compound	system	method	remark	change in energy once the other metal atoms can change sites [eV]
5-coordinated surface site of CrF₃ (011̄2)	vacancy left by removing a top Cr atom (originally bonded to 5 F) and 3 F, 1.27 nm² supercell	HSE06-D3(BJ)//r²SCAN+rVV10	not checked against measurements; includes a rearrangement of the surface	-0.53